We ran DFT-r2SCAN on a cubic CuAl5S8(110) slab (F-43m, cubic) (outermost layer S (out of AlS2), subsurface AlS (out of AlS2) and CuAl3S4) and found that its surface formation energy is 0.66 J m⁻².
We ran DFT-r2SCAN on a rhombohedral Y3InO6(14-50) slab (R-3, rhombohedral) (outermost layer O, subsurface YO) and found that its surface formation energy is 1.58 J m⁻².
When the (0001) surface of CaIr2P2 (P3221) (ending in half a plane of CaIr over P) is calculated with DFT-r2SCAN, the surface formation energy is 1.65 J m⁻².
When the (011) surface of Ca4MgS5 (Immm) (ending in half a plane of Mg over S) is calculated with DFT-r2SCAN, the surface formation energy is 0.67 J m⁻².
We ran DFT-r2SCAN on a trigonal Ti9O2N4(11-23) slab (P-3c1, trigonal) (outermost layer a half-occupied layer of O2N4, subsurface 9 Ti) and found that its surface formation energy is 2.07 J m⁻².
We ran r²SCAN+U on the (130) face of orthorhombic sodium iron trifluoride (NaFeF3) (Cmcm, orthorhombic) (outermost layer NaF, subsurface 2 F) and found that its surface formation energy is 0.49 J m⁻².
When an orthorhombic Y5Co5Ga(001) slab (Cmcm, orthorhombic) (outermost layer a half-occupied layer of Ga, subsurface Co) is calculated with DFT-r2SCAN, the surface formation energy is 1.39 J m⁻².
We ran DFT-r2SCAN on an orthorhombic PrCuSn2(001) slab (Cmcm, orthorhombic) (outermost layer PrCuSn2, subsurface PrCuSn2) and found that its surface formation energy is 0.66 J m⁻².
When a rhombohedral Ba3W2O9(10-11) slab (R-3c, rhombohedral) (outermost layer O (out of BaO2), subsurface BaO (out of BaO2) and O) is calculated with DFT-r2SCAN, the surface formation energy is 0.74 J m⁻².
When a tetragonal perovskite SRO(101) slab (I4/mcm, tetragonal) (outermost layer a half-occupied layer of SrO, subsurface O) is calculated with DFT-r2SCAN, the surface formation energy is 1.57 J m⁻².
When a monoclinic iron orthoniobate(010) slab (P2/c, monoclinic) (outermost layer 2 O, subsurface Fe) is calculated with r²SCAN+U, the surface formation energy is 0.86 J m⁻².
We ran DFT-r2SCAN on the (100) surface of InBF4 (Pnma) (ending in F (out of BF) over B (out of BF) and 2 F) and found that its surface formation energy is 0.15 J m⁻².
When an orthorhombic Al2SiO4F2(110) slab (Pnma, orthorhombic) (outermost layer a half-occupied layer of O, subsurface Al, O, O, SiF2, AlO, AlO, SiF2, O, O, Al, 2 O and Al) is calculated with DFT-r2SCAN, the surface formation energy is 1.31 J m⁻².
We ran DFT-r2SCAN on a monoclinic La2CrO6(001) slab (C2/c, monoclinic) (outermost layer LaO, subsurface O) and found that its surface formation energy is 0.73 J m⁻².
When the (201) face of orthorhombic thallous fluoride (TlF) (Pbcm, orthorhombic) (outermost layer Tl, subsurface F, Tl and F) is calculated with r²SCAN+rVV10, the surface formation energy is 0.27 J m⁻².
When the (221) surface of BiMg2O2(PO4) (Cmcm) (ending in O over O) is calculated with DFT-r2SCAN, the surface formation energy is 0.88 J m⁻².
When the (111) surface of ZnMoO4 (P2/c) (ending in O over O) is calculated with DFT-r2SCAN, the surface formation energy is 0.60 J m⁻².
We ran DFT-r2SCAN on a rhombohedral FeRh4Ge2(0001) slab (R-3m, rhombohedral) (outermost layer Rh, subsurface Ge) and found that its surface formation energy is 1.53 J m⁻².
We ran DFT-r2SCAN on the (110) surface of CuBC4N4 (P-43m) (ending in N over C) and found that its surface formation energy is 0.29 J m⁻².
We ran r²SCAN+U on a triclinic Rb2Ni(H2P2O7)2·2H2O(001) slab (P-1, triclinic) (outermost layer O, subsurface HO) and found that its surface formation energy is 0.18 J m⁻².
We ran DFT-r2SCAN on a monoclinic Sc2Cu2Zn3(001) slab (C2/m, monoclinic) (outermost layer Zn, subsurface Sc) and found that its surface formation energy is 1.51 J m⁻².
We ran DFT-r2SCAN on a cubic SrPdSi(110) slab (P213, cubic) (outermost layer Sr, subsurface SrPdSi) and found that its surface formation energy is 1.09 J m⁻².
We ran DFT-r2SCAN on an orthorhombic Cu3Al(001) slab (Pmmn, orthorhombic) (outermost layer 2 Cu, subsurface CuAl) and found that its surface formation energy is 1.45 J m⁻².
We ran r²SCAN+rVV10 on a tetragonal BiIn2S4(100) slab (P4/nnc, tetragonal) (outermost layer 2 S, subsurface BiIn2) and found that its surface formation energy is 0.38 J m⁻².